Compound & Space group & Method & Energy of mixing from In4NP2As and In4NSb2As in the Cm structure [meV/atom] \\
\hline
In4NSbPAs & Cm & DFT (LDA) & -7.166 \\